| Compound | Symmetry | Case | Theory | Remark | Surface energy per unit area [J m-2] |
|---|---|---|---|---|---|
| Cu3MoAsSe3 | Pma2, No. 28 | (0 0 1) surface | DFT (r2SCAN) | - | 0.5 |
| Pa3As4 | I-43d | (310) surface | DFT (r2SCAN) | - | 1.2 |
| SbC2N2F5 | Cmcm, No. 63 | (1 1 1) surface | r²SCAN+rVV10 | - | 0.1 |
| HfS2 (hafnium disulfide) | Ibam, No. 72 | (1 0 0) surface | r²SCAN+rVV10 | - | 0.1 |
| γ-SrRh2As2 | - | (1 0 5) surface | DFT (r2SCAN) | - | 0.7 |
| ZnH(OH) | P3m1, No. 156 | (10-11) surface | r²SCAN+rVV10 | - | 0.4 |
| Be2TeSe | Pna21 | (110) surface | r²SCAN+rVV10 | - | 0.6 |
| C16 copper dialuminide | - | (1 0 1) surface | DFT (r2SCAN) | - | 1.2 |
| ReGaSi (rhenium gallium silicide) | P4/nmm, No. 129 | (0 0 1) surface | DFT (r2SCAN) | - | 1.8 |
| TlScO2(OH)2 | Pm, No. 6 | (1 0 0) surface | r²SCAN+rVV10 | may be polar | 1.0 |
| Cd14GeTe16 | I-42m, No. 121 | (1 0 7) surface | r²SCAN+rVV10 | - | 0.4 |
| BaAgCuSiSe4 | I-4, No. 82 | (1 0 0) surface | DFT (r2SCAN) | - | 0.3 |